| crystal | space group | method | ρ × λ (worst axis) [×10⁻¹⁶ Ω m²] |
|---|---|---|---|
| Sc-Mg-In compound ScMgIn | P3m1 | r2SCAN meta-GGA | 21.2 |